When orthorhombic W₂TaTi(010) (Imm2) (slab thickness = 6.8 Å) is calculated with EAM (force field), the surface energy γ is 2.04 J/m2.

When triclinic Ta₂Mg₂O₇(010) (P1̄) (slab thickness = 15.4 Å) is calculated with MACE-MPA-0 (machine-learned potential), the surface energy γ is 0.90 J/m2.

We ran HSE06 on cubic IrBa₂O₆(111) (Fm3̄m) (slab thickness = 14.0 Å) (remark: doubtful: it includes the strain energy of another functional's geometry) and found that its surface energy γ is 0.25 J/m2.

When the (11-20) surface of HgZnO2 (R-3m) (6.4 Å film) is calculated with LDA (remark: doubtful: it includes the strain energy of another functional's geometry), the surface energy γ is 0.64 J/m2.

We ran PET-MAD-S 1.6 (machine-learned potential) on the (100) surface of RhGa3 (P42/mnm) (12.9 Å film) and found that its surface energy γ is 1.45 J/m2.

We ran PBEsol on orthorhombic Al₂ZnPt₃Zr₃(010) (Amm2) (slab thickness = 6.1 Å) and found that its surface energy γ is 2.24 J/m2.

We ran r2SCAN on the (100) surface of La2NBi (P4/nmm) (4.8 Å film) and found that its surface energy γ is 0.75 J/m2.

When the (110) face of tetragonal barium chromate(VI) (I4₁/amd) (slab thickness = 8.3 Å) is calculated with HSE06, the surface energy γ is 0.33 J/m2.